Computed values

With v2-sregTM, we obtain for the (110) surface of MgSc2Ir [Fm-3m] (4.7 Å film) a work function Φ of 3.72 eV.
With HISS+SOC, we obtain for BaIr₂As₂ (1 0 0) [I4/mmm, #139] (4.0 Å slab) a work function Φ of 4.63 eV.
Calculations on a sheet of AgBrCl [Cm] (1 layer) with HISS (remark: doubtful) yield a work function Φ of 6.93 eV.
With r2SCAN+D3(BJ)-ATM+SOC, we obtain for Mg₂AuAg (1 1 0) [Fm3̄m, #225] (13.9 Å slab) a work function Φ of 4.12 eV.
Calculations on Ti₄CoZn₃ (1 1 0) [P4/mmm, #123] (6.4 Å slab) with HSE06 hybrid DFT (remark: doubtful) yield a work function Φ of 4.01 eV.
Calculations on MgZrRhIn (1 1 0) [F4̄3m, #216] (9.3 Å slab) with MS-B86bl yield a work function Φ of 3.64 eV.
Calculations on the (010) surface of Cu2NiO3 [Pmmn] (14.0 Å film) with DFT (PBEsol) (remark: not the ground state) yield a work function Φ of 4.82 eV.
Calculations on Pd₃In (0001) [P6₃/mmc, #194] (9.1 Å slab) with HSE06 hybrid DFT yield a work function Φ of 4.76 eV.
Calculations on the (100) surface of MnCo4Ni4 [I4/mmm] (11.1 Å film) with HSE12 (remark: doubtful) yield a work function Φ of 3.84 eV.
With r2SCAN+SOC, we obtain for the (11-20) surface of La3P2 [R-3m] (8.3 Å film) a work function Φ of 2.62 eV.
With DFT (PBEsol), we obtain for NbVMo₂B₄ (0 1 0) [Amm2, #38] (4.7 Å slab) a work function Φ of 4.26 eV.
Calculations on a thin film exposing the (110) face of MgLaNiAl (~8 Å thick, indexed on the ordered crystal's axes) with N12-SX yield a work function Φ of 3.91 eV.
With HISS, we obtain for the (001) surface of YGeBi [Cmcm] (10.4 Å film) a work function Φ of 4.24 eV.
With r2SCAN meta-GGA, we obtain for a thin film exposing the (010) face of Ti₃Ir₂NiIn₂Al (~13 Å thick, indexed on the ordered crystal's axes) a work function Φ of 4.45 eV.
Calculations on Hf₄NO (1 1 0) [P2₁/c, #14] (9.3 Å slab) with HISS yield a work function Φ of 3.14 eV.
Calculations on the (11-20) surface of NbAuAl [P-6m2] (10.9 Å film) with r2SCAN+D3(BJ)+SOC (remark: doubtful: the smearing may have much effect on the result) yield a work function Φ of 4.66 eV.
Calculations on CaAuSb (112̄0) [P6₃mc, #186] (9.3 Å slab) with rVV10 yield a work function Φ of 3.77 eV.
With DFT (PBEsol), we obtain for YRhAu₂ (1 0 0) [I4̄m2, #119] (12.5 Å slab) a work function Φ of 3.90 eV.
With DFT (PBEsol), we obtain for ordered Ti₂Ga₀.₅Al₀.₅N (112̄0) [P6̄m2, #187] (4.5 Å slab) a work function Φ of 3.68 eV.
With HSE06 hybrid DFT, we obtain for the (11-20) surface of VMo2CrN4 [P3m1] (6.9 Å film) a work function Φ of 4.16 eV.
With r2SCAN+rVV10, we obtain for the (001) surface of CoPd2Ni5 [Immm] (22.5 Å film) a work function Φ of 4.59 eV.
Calculations on Rb₂RhF₆ (112̄0) [P3̄m1, #164] (11.8 Å slab) with DFT (PBEsol) yield a work function Φ of 5.85 eV.
With HISS, we obtain for a sheet of ReOF2 [C2/m] (1 layer) (remark: doubtful: the run may have ended in a false, metastable or unconverged electronic or spin state) a work function Φ of 7.49 eV.
Calculations on a nanosheet of 2×2×2 charge-density-wave titanium diselenide (2L) with rev-vdW-DF2 yield a work function Φ of 5.57 eV.